First-principles data

ωB97M-V//ωB97X-D3(BJ) run on the gas-phase dissociation GaF(OH) → Ga(OH) + F (remark: not checked against measurements) finished: bond dissociation energy at 0 K = 3.12 eV
rev-vdW-DF2 run on Mo(PF₃)₆* → Mo(PF₃)₅* + PF₃* on Mo(110) (remark: this method missed its lab check; only an estimate, as no saddle converged; a reactant or product has no intact minimum; further bonds break past the saddle) finished: activation barrier from the adsorbed reactant = 1.02 eV, energy of the transition state relative to the gas-phase reactant = 0.58 eV
PBEsol ΔSCF on r2SCAN+rVV10 geometries run on hydroxylated anatase TiO₂(001) at a terminal OH coverage of 4.7 nm⁻², surface O atom (bonded to 2 Ti, and to Hf of the adsorbate; 0.9 Å below the adsorbate-free surface's top heavy atom) beside reacted Hf(NMe2)4 (turned into C8H25HfN4 (with H from the slab, on O and Ti)), coverage 0.78 per nm² (remark: its lab check passed, but had no case like this; the real surface's full reconstruction is left out; other products may be lower) finished: core-level O 1s binding energy (from the vacuum level of the adsorbate-free surface, calibrated to one measured line) = 536.28 eV, core-level O 1s binding-energy shift (relative to the substrate's own line) = 0.60 eV
ωB97M-V//r2SCAN+rVV10 run on pyridine adsorbed on Si(111), with one Cl on each top Si atom, coverage 0.87 per nm², intact (remark: not checked against measurements) finished: adsorption energy (negative if bound) = -0.36 eV
PBE0-D3(BJ)//ωB97X-D3(BJ) run on the gas-phase dissociation Ru(Me-amd)2(CO)2 → Ru(Me-amd)2(CO) + CO, Me-amd: N,N'-dimethylacetamidinato (remark: not checked against measurements) finished: bond dissociation energy at 0 K = 1.89 eV
RPBE//rev-vdW-DF2 run on CH₃N(CH₂)CH₃* → CH₃N(CH₂)CH₂* + H* on Ni(111) (remark: not checked against measurements) finished: reaction energy (each species adsorbed separately) = 0.18 eV
r2SCAN+rVV10 run on bare Cu(111), Ti atom (bonded to 4 Br, and to 3 Cu of the surface) of intact adsorbed TiBr4, coverage 1.14 per nm² finished: shortest bond length Ti-Br = 2.50 Å, longest bond length Ti-Br = 2.56 Å, shortest bond length Ti-Cu (to the surface) = 2.32 Å, longest bond length Ti-Cu (to the surface) = 3.19 Å, height above the adsorbate-free surface's top heavy atom = 2.1 Å
transition-state theory on ωB97M-V//r2SCAN+rVV10 run on non-crystalline Si₃N₄ with 4.3 surface NH₂ and 4.3 surface NH per square nanometer, reaction N-H* + Hf(MeCp)2Me(OMe) → N-Hf(MeCp)2(OMe)* + CH4 (Hf(MeCp)2Me(OMe) = methoxo(methyl)bis(methylcyclopentadienyl)hafnium), 1.16 nm² cell, gas at 10 Pa (remark: r2SCAN+rVV10 missed its lab check on sticking probabilities; its edge-sharing tetrahedra may be unusually reactive; one patch of a glass that a learned potential made; the slab has a lower form; with estimated vibrations) finished: log10 of the net rate per site in s⁻¹, ignoring competing reactions (150 °C) = -4.3, log10 of the net rate per site in s⁻¹, ignoring competing reactions (250 °C) = -4.3, log10 of the net rate per site in s⁻¹, ignoring competing reactions (350 °C) = -4.4, log10 of the net rate per site in s⁻¹, ignoring competing reactions (450 °C) = -4.4
LAK ΔSCF on r2SCAN geometries run on amorphous multicomponent oxide with In, Ga and Zn cations in a mole ratio of 3:1:2, In atom (with a share of the trapped electrons; neighbours O at 2.15, 2.16, 2.23, 2.27 and 2.30 Å; nearest metal In at 2.96 Å; 4.3 Å from the defect) at interstitial H (charge -1; as a hydroxyl; nearest metals In at 2.7 Å, In at 2.8 Å, In at 2.8 Å, Ga at 2.9 Å and Zn at 3.3 Å) (remark: not checked against measurements; a learned potential made the glass; it may ionize in a larger cell; metals trap two of the electrons, and in HSE06 such forms are almost never as stable as charge +1; without the cell's charged background, about 0.2 eV higher per unit of positive charge) finished: core-level In 3d binding-energy shift (relative to its element's mean in the defect-free film) = -0.95 eV
LAK ΔSCF on r2SCAN geometries run on amorphous multicomponent oxide with In, Ga and Zn cations in a mole ratio of 4:1:1, Zn atom (neighbours O at 1.92, 1.95, 2.15 and 2.24 Å; H at 1.91 Å; nearest metal In at 2.76 Å; 1.9 Å from the defect) at an O vacancy holding one H (charge +1; as H on metal; the missing O was bonded to 3 In and 1 Zn; nearest metals Zn at 1.9 Å, In at 2.1 Å, In at 2.2 Å, In at 2.4 Å and In at 3.6 Å) (remark: not checked against measurements; a learned potential made the glass; without the cell's charged background, about 0.2 eV higher per unit of positive charge) finished: core-level Zn 2p binding-energy shift (relative to its element's mean in the defect-free film) = 0.69 eV
r2SCAN+rVV10 in VASP run on CF2 adsorbed on bare β-Ga2O3(010), coverage 0.73 per nm², intact (remark: not checked against measurements; the surface is metastable, as it has a lower form; at best metastable, as a reacted form is lower in r2SCAN+rVV10; a bond of the surface opens) finished: adsorption energy (negative if bound) = -2.72 eV
HSE06 run on GaInO₄Zn (P2/m), vacancy-Al pair (V_Ga–Al_Ga), Ga and Zn ordered in rows, charge -2, spin 1/2, about Cs symmetry, nucleus: In with 6 O at 2.15 to 2.23 Å, 4.4 Å from the atom with the most spin, mean of 2 alike finished: quadrupole coupling eQVzz/h of ¹¹⁵In = 159 MHz, field-gradient asymmetry η = 0.73, net spin on the atom (in its Voronoi cell) = 0.000 electrons